Simulation summary

When Zn3Se2Te in P-3m1, no. 164 is calculated with PBE+D3(BJ) (remark: without LO-TO splitting), the highest Γ-point phonon frequency is 178 cm^-1.